Calculated properties

We ran PET-OMAD-S (machine-learned potential) on WV$_{2}$P$_{3}$ (space group #190) and found that its mean atomic volume is 13.4 A^3/atom.
When In8As5Sb3 (space group Pm) is calculated with PBE, the formation enthalpy is -0.18 eV per atom.
We ran PBE on Co5Rh (space group Pmm2) (remark: without LO-TO splitting) and found that its highest-frequency Γ mode without LO–TO splitting is 289 cm^-1.
When wurtzite BeO (space group P63mc) (+2.4% biaxial strain in the (10-10) plane) is calculated with Tersoff (force field) (remark: without LO-TO splitting), the highest-frequency Γ mode without LO–TO splitting is 1163 cm^-1. In experiments on unstrained BeO (bromellite, P63mc), the highest zone-centre phonon is 1097 cm⁻¹ (Raman).